DFT results

Calculations on a (110)-oriented surface of SnIn2ZnAs4 (I-42m) (ZnSnAs2-terminated, with As beneath, from the bulk band edges) with r²SCAN+rVV10 yield a valence band maximum below the vacuum level of 5.13 eV.

Calculations on a (001)-oriented surface of Sn2PdRuNb2 (I-42d) (terminated by half a plane of RuPd, with Nb2Sn2 beneath, from the bulk band edges) with r2SCAN yield a valence band maximum below the vacuum level of 4.55 eV.

With r²SCAN+rVV10, we obtain for a (10-1)-oriented surface of SnSr2SbAs (P2_1/m) (As-terminated, with Sr beneath, from the bulk band edges) a conduction band minimum below the vacuum level of 3.13 eV.

Calculations on a native aluminum interstitial in Al2Sr3P4 (C2/c) with r²SCAN with HSE06 band edges yield a PL band width W(300 K) for hole capture by the +2 state of 0.33 eV.

Calculations on a (10-10)-oriented surface of NH6InP2O6 (P6_3mc) (O-terminated, with HP (out of NH2InP), 2 O, 2 H, NHIn (out of NH2InP), O, 2 O, H and H2P2 beneath, from the bulk band edges) with HSE06 yield a conduction band minimum below the vacuum level of 3.39 eV.

Calculations on P on Si's site in SiB3 (Imma) (site 8i at 0.23 0.25 0.56) with r²SCAN with HSE06 band edges (remark: further charges may be stable) yield an unpaired electron count at charge +1 of 0.00 and an unpaired electron count at charge 0 of 1.

With r²SCAN+U, we obtain for pyrochlore V2Y2O7 a local magnetic moment on V of 0.85 Bohr magnetons.

Calculations on a (10-11)-oriented surface of OsLa6NaI12 (R-3) (terminated by half a plane of Na, with I beneath) with r²SCAN+rVV10 yield a vertical relaxation of surface sodium (negative towards the centre of the slab) of -0.28 Å.